First-principles data

r2SCAN+SOC predicts that TcSO6F (P2_1/c) has an energy separation of the spin-split valence bands of 0.00 meV, a spin-splitting coefficient αVB of 0.00 eV Å, a conduction-band spin splitting of 0.00 meV and a CB spin-splitting coefficient α of 0.00 eV Å.
r2SCAN+SOC gives YTa3Se6 (P6_322) an energy separation of the spin-split valence bands of 130 meV, a spin-splitting coefficient αVB of 1.0 eV Å, a conduction-band spin splitting of 11 meV and a CB spin-splitting coefficient α of 0.30 eV Å.
r2SCAN+SOC gives Li2HgCdF6 (Cm) an energy separation of the spin-split valence bands of 27 meV, a spin-splitting coefficient αVB of 0.19 eV Å and a conduction-band spin splitting of 0.00 meV.
r2SCAN+SOC gives (NH4)2SO3·H2O (P2_1/c) an energy separation of the spin-split valence bands of 0.00 meV, a spin-splitting coefficient αVB of 0.00 eV Å, a conduction-band spin splitting of 0.00 meV and a CB spin-splitting coefficient α of 0.00 eV Å.
r2SCAN+SOC gives KSrBiHfO6 (F-43m) an energy separation of the spin-split valence bands of 0.00 meV and a conduction-band spin splitting of 0.00 meV.
r2SCAN+SOC gives LiSH·H2O (C2/m) an energy separation of the spin-split valence bands of 0.00 meV, a spin-splitting coefficient αVB of 0.00 eV Å, a conduction-band spin splitting of 0.00 meV and a CB spin-splitting coefficient α of 0.00 eV Å.
r2SCAN+SOC gives C10H10N2O3 (P2_1) an energy separation of the spin-split valence bands of 0.00 meV and a conduction-band spin splitting of 0.00 meV.
r2SCAN+SOC gives RbNaSiS3 (P-1) an energy separation of the spin-split valence bands of 0.00 meV, a spin-splitting coefficient αVB of 0.00 eV Å, a conduction-band spin splitting of 0.00 meV and a CB spin-splitting coefficient α of 0.00 eV Å.
r2SCAN+SOC predicts that BaB2S6 (Cmce) has an energy separation of the spin-split valence bands of 0.00 meV, a spin-splitting coefficient αVB of 0.00 eV Å, a conduction-band spin splitting of 0.00 meV and a CB spin-splitting coefficient α of 0.00 eV Å.
r2SCAN+SOC gives Na2PdPtO4 (P2/m) an energy separation of the spin-split valence bands of 0.00 meV, a spin-splitting coefficient αVB of 0.00 eV Å, a conduction-band spin splitting of 0.00 meV and a CB spin-splitting coefficient α of 0.00 eV Å.
r2SCAN+SOC predicts that cubic Pb2MgTeO6 has an energy separation of the spin-split valence bands of 0.00 meV, a spin-splitting coefficient αVB of 0.00 eV Å, a conduction-band spin splitting of 0.00 meV and a CB spin-splitting coefficient α of 0.00 eV Å.
r2SCAN+SOC predicts that RuOsTe4 (P2/m) has an energy separation of the spin-split valence bands of 0.00 meV, a spin-splitting coefficient αVB of 0.00 eV Å, a conduction-band spin splitting of 0.00 meV and a CB spin-splitting coefficient α of 0.00 eV Å.
r2SCAN+SOC gives As2SeS2 (P21/c) an energy separation of the spin-split valence bands of 0.00 meV, a spin-splitting coefficient αVB of 0.00 eV Å, a conduction-band spin splitting of 0.00 meV and a CB spin-splitting coefficient α of 0.00 eV Å.
r2SCAN+SOC gives NaAgCdSe2 (P3m1) an energy separation of the spin-split valence bands of 0.00 meV, a conduction-band spin splitting of 0.00 meV and a CB spin-splitting coefficient α of 0.10 eV Å.
r2SCAN+SOC predicts that Tl2TeO2F4 (C2/m) has an energy separation of the spin-split valence bands of 0.00 meV, a spin-splitting coefficient αVB of 0.00 eV Å, a conduction-band spin splitting of 0.00 meV and a CB spin-splitting coefficient α of 0.00 eV Å.
r2SCAN+SOC gives C10H9O3N2Cl·H2O (P1) an energy separation of the spin-split valence bands of 0.00 meV and a conduction-band spin splitting of 0.00 meV.